[PET-MAD corrected by r2SCAN, by classical dynamics] tetragonal LaTaO4 (space group I4_1/a), element: O, temperature: 1200, vacancies: 2: activation energy of O's diffusion with 2% of its sites empty, in dynamics under a potential corrected by DFT = 0.48 eV